Calculated properties

[DFT (PBE)] Be [P6₃/mmc, No. 194]: bulk modulus K = 125 GPa [observed: bulk modulus 110 GPa (hcp, 298 K, annealed)]